Calculations on a (100) slab of RbCaSb (approximately 11 Å thick, with Ba on the outermost Ca sites) with hybrid DFT (HSE06) yield a calculated smallest direct gap of 1.412 eV.

With HSEsol, we obtain for the (110) surface of LaNiBi (space group F-43m) (9.4 Å film) a calculated smallest direct gap of 0.760 eV.